fcc Ir(100) with one adsorbed Ir atom per cell, surface area per cell: 118 Å² / r²SCAN + Boltzmann transport (remark: this method missed its lab check) / diffuseness 1 - p of electron scattering (share of drift momentum lost, 0 if specular) 0.491 / added resistivity times thickness per surface of a thick film 3.64 μΩ cm nm / diffuse-scattering cross-section per defect 26.6 Å² / rise in resistivity times thickness over the clean surface's, scaled to one defect per nm² 1.97 μΩ cm nm